Calculated properties

Task: estimate the PBE0 result for Al4P2I3Br3 in I-4.
Answer: average volume per atom 30.9 Å^3/atom

Measurements on ZnO (P63mc) find a saturation moment per atom of 0.0045 μB (298 K, defect-induced, 480 nm sputtered oxygen-tuned film; thicker films diamagnetic, SQUID magnetometry).
Q: What does HSE give for ZnO in P3m1?
A: The magnetization M is 0.00 μB/atom.